Simulation summary

Within r2SCAN, Sc5Ti3N8 (space group R-3m) is found to have a mean linear thermal expansion (1000 K) of 9.8 ppm/K and a mean linear thermal expansion (1300 K) of 9.9 ppm/K.